Simulation summary

At the revTPSS level, Ru5Ni2Si2Ge2 [No. 156] shows a density of states within about 0.4 eV of the Fermi energy of 0.771 states/eV per atom.

According to PBEsol, Fe4CoNi2 [No. 42] (+3% biaxial strain in the (001) plane) has a volume per atom of 11 Å3/atom.